First-principles data

| Crystal | Space group | System | Method | Remark | Result |
|---|---|---|---|---|---|
| the product complex of the gas-phase ligand exchange Rh(CH3)F5 + Al(CH3)3 → Rh(CH3)2F4 + Al(CH3)2F | - | quartet | ωB97X-D3(BJ) | a species has a lower, rearranged form; a species is a high-lying quartet, not what would really form | ΔS with respect to the free reactants at 298 K and 1 bar -138.0 J/(mol K) |
| TiSi2 | Fddd | randomly placed W atoms on Ti sites, 2.9 per 100 lattice sites, or 9% of the Ti sites | LDA on PBEsol geometries | - | DOS at E_F 0.30 states/(eV atom) |